Within r2SCAN+D3(BJ)-ATM, Cd4SSe3 [Cm] (remark: doubtful: it includes the strain energy of another functional's geometry) is found to have a formation energy per atom of -0.76 eV/atom.